formula	space group	theory	result
Rb2CuAsO4	P21/m	r2SCAN meta-GGA	effective mass of holes in the b direction 0.59 m_e
AcCuOS	No. 129	r2SCAN meta-GGA	hole effective mass in the ab plane 0.89 m_e; m*h,∥c 7.8 m_e
W3Se2S4	P3m1	r2SCAN+rVV10	hole effective mass in the ab plane 0.60 m_e; m*h,∥c 2.7 m_e
ScAm2NbO6	No. 14	r2SCAN meta-GGA	effective hole mass along a direction 2° from the a axis 5.6 m_e; mh* (2° from c*) 14 m_e; effective mass of holes in the b direction 14 m_e
Na5ReO6	No. 12	r2SCAN meta-GGA	hole band mass in a direction inclined at 2° to [001] 11 m_e; hole effective mass mh* at 2° from the (100) normal 17 m_e; effective mass of holes in the b direction 28 m_e
Th2SbON	No. 119	r2SCAN meta-GGA	hole effective mass in the ab plane 0.24 m_e; m*h,∥c 1.4 m_e
Y4Ti3O12	No. 2	r2SCAN meta-GGA	hole effective mass at 14° from [110] 1.9 m_e; hole effective mass at 16° from [1−10] 10 m_e
Ra2LaCu2TaO8	No. 123	r2SCAN meta-GGA	hole effective mass in the ab plane 0.42 m_e
BeAs2	No. 15	r2SCAN meta-GGA	hole effective mass mh* at 2° from the (100) normal 0.24 m_e; effective mass of holes in the b direction 0.25 m_e; hole band mass in a direction inclined at 2° to [001] 0.34 m_e
C11H9N3O4	No. 11	r2SCAN+rVV10	hole band mass in a direction inclined at 14° to [001] 1.8 m_e; hole effective mass mh* at 14° from the (100) normal 7.9 m_e; effective mass of holes in the b direction 16 m_e
CaInNbO5	No. 15	r2SCAN meta-GGA	hole effective mass mh* at 11° from the (100) normal 2.2 m_e; hole band mass in a direction inclined at 11° to [001] 4.1 m_e
Ba2PmMoO6	No. 12	r2SCAN+U	hole effective mass mh* normal to the (001) plane 3.4 m_e; effective mass of holes in the b direction 3.5 m_e; hole mass along the a-axis 37 m_e
ordered RbIn0.5Ga0.5F3	No. 148	r2SCAN meta-GGA	hole effective mass in the ab plane 2.1 m_e; m*h,∥c 2.4 m_e
RbMnAuS2	No. 67	r2SCAN+rVV10	hole mass along the a-axis 0.38 m_e; m*h,∥c 2.0 m_e; effective mass of holes in the b direction 3.5 m_e
Ag10Ge3S11	No. 2	r2SCAN meta-GGA	effective hole mass along a direction 19° from the a axis 1.1 m_e; hole effective mass at 10° from [10−1] 2.7 m_e; hole effective mass mh* at 11° from the b* axis 5.8 m_e
RbAuPo	Pmma	r2SCAN+rVV10	hole mass along the a-axis 0.12 m_e; m*h,∥c 0.81 m_e; effective mass of holes in the b direction 6.9 m_e
Cs2PoBr2Cl4	No. 139	r2SCAN+rVV10	hole effective mass in the ab plane 2.7 m_e; m*h,∥c 0.86 m_e
Fr3LaBi2O6	No. 164	r2SCAN+rVV10	hole effective mass in the ab plane 2.3 m_e; m*h,∥c 1.3 m_e
Cs3Sm2TmSe6	C2/m	r2SCAN+rVV10	hole mass along the a-axis 0.56 m_e; effective mass of holes in the b direction 0.56 m_e; hole effective mass mh* normal to the (001) plane 3.9 m_e
K2PmHoTe4	P2/m	r2SCAN+rVV10	hole mass along the a-axis 0.37 m_e; effective mass of holes in the b direction 0.37 m_e; hole effective mass mh* normal to the (001) plane 2.1 m_e
Na3Sc2InSe6	No. 12	r2SCAN meta-GGA	effective mass of holes in the b direction 0.64 m_e; hole mass along the a-axis 0.64 m_e; hole effective mass mh* normal to the (001) plane 5.1 m_e
K2SrZrTe4	No. 10	r2SCAN+rVV10	effective mass of holes in the b direction 0.19 m_e; hole mass along the a-axis 0.68 m_e; hole effective mass mh* normal to the (001) plane 2.0 m_e
NpZr3N6	No. 148	r2SCAN meta-GGA	m*h,∥c 17 m_e
C10H13ClN4O	No. 9	r2SCAN+rVV10	effective mass of holes in the b direction 3.8 m_e; hole band mass in a direction inclined at 6° to [001] 9.6 m_e
LaCuTe2	No. 113	r2SCAN+rVV10	hole effective mass in the ab plane 1.3 m_e; m*h,∥c 0.70 m_e
LiCuIn2Se4	I-4	r2SCAN+rVV10	hole effective mass in the ab plane 0.99 m_e; m*h,∥c 1.2 m_e
Al2Si2O7	C2/m	r2SCAN meta-GGA	hole effective mass mh* at 6° from the (100) normal 2.2 m_e; effective mass of holes in the b direction 7.8 m_e; hole band mass in a direction inclined at 6° to [001] 8.3 m_e
CdMnH2Cl8	C2/m	r2SCAN+U+rVV10	effective mass of holes in the b direction 2.3 m_e; hole mass along the a-axis 8.3 m_e
CsNaMnBr4	No. 11	r2SCAN+U+rVV10	effective mass of holes in the b direction 0.56 m_e
Sr3MgGe2O8	P-3m1	r2SCAN meta-GGA	hole effective mass in the ab plane 1.5 m_e
ThFeH6	No. 166	r2SCAN meta-GGA	hole effective mass in the ab plane 4.8 m_e; m*h,∥c 5.7 m_e
Cs4Pm3TbSe8	No. 166	r2SCAN+rVV10	hole effective mass in the ab plane 0.54 m_e; m*h,∥c 3.5 m_e